Simulation summary

Calculations on BeTe in F-43m with SOGGA11-X yield a calculated widest gap near the Fermi level of 4.583 eV and a calculated gap between filled and empty levels of 4.583 eV. When BeTe (F-43m) is measured, the band gap is 2.8 eV. With r2SCAN meta-GGA, we obtain for the monoclinic SrZn2F6 (010) surface in C2/m, no. 12 (4.0 Å film) a surface energy of 0.47 J/m². With HISS, we obtain for the (10-10) surface of Co2AuCuSn4 in P-3m1 (7.0 Å film) a calculated band gap of 0.00 eV. With OFR2, we obtain for CsCl-type ScZn a density of states within about 0.2 eV of the Fermi level of 0.846 states/eV per atom and a mean Fermi velocity of 3.907 10⁵ m/s. Calculations on a Hf-for-Zr substitution (HfZr) in tetragonal Zr2MoGe2 in P4/mbm, no. 127 (1 in 12) with optB88-vdW yield a density of states within about 0.4 eV of the Fermi level of 0.397 states/eV per atom. With AM05, we obtain for Zr2Pd4ZnAl in P-3m1 a density of states within about 0.4 eV of the Fermi level of 0.589 states/eV per atom. With PET-OMat-S (machine-learned potential), we obtain for a Ni-for-Al substitution (NiAl) (site 1 of 2) in D022 niobium trialuminide (1 in 27) a substitution energy of 0.79 eV. Calculations on an isolated sheet of monoclinic Hf2ZrTaS8 in C2/m, no. 12 (1 layer) with rev-vdW-DF2 yield a density of states within about 0.2 eV of the Fermi level of 0.392 states/eV per atom. With DFT (PBEsol), we obtain for the monoclinic CoCu4Al5 (100) surface in C2/m, no. 12 (10.0 Å film) (remark: doubtful) a density of states within about 0.2 eV of the Fermi level of 0.449 states/eV per atom. Calculations on a Li-for-Au substitution (LiAu) (12-fold site) in hexagonal Au7Cu2 in P-62m, no. 189 (1 in 21) with HSE06 hybrid DFT yield a substitution energy of -1.20 eV. With DFT (PBEsol), we obtain for a P-for-S substitution (PS) (site 2 of 6) in monoclinic Cd2HgS3 in Cm, no. 8 (1 in 18) a substitution energy of 2.07 eV. With r2SCAN meta-GGA, we obtain for a neutral missing Ir atom (VIr) (next to 8 Ir and 4 Ni) in tetragonal Ir3Ni4 in I4/mmm, no. 139 (35-atom cell) a density of states within about 0.4 eV of the Fermi level of 1.470 states/eV per atom. Calculations on neutral antisite Ta on the Pt sublattice (TaPt) (site 4 of 4) in tetragonal Y2TaPt9 in P4/mmm, no. 123 (24-atom cell, from the pure elements) with r2SCAN+SOC (remark: doubtful: it includes the strain energy of another functional's geometry) yield a formation energy of 1.42 eV. With HSE06 hybrid DFT, we obtain for the tetragonal Li2HgSiSe4 (100) surface in I-42m, no. 121 (14.3 Å film) a calculated band gap of 1.65 eV. With HSE06+D3(BJ), we obtain for monoclinic HfZrSn6S16 in Cm, no. 8 (remark: doubtful: it includes the strain energy of another functional's geometry) an energy of mixing from ZrSn3S8 and HfSn3S8 in the P3m1 structure of 0.036 meV/atom. Calculations on trigonal CsMnVCl6 in P312, no. 149 with r2SCAN meta-GGA yield a spin polarisation near the Fermi level of 100 % and a largest spin moment on one atom of 4.525 μB.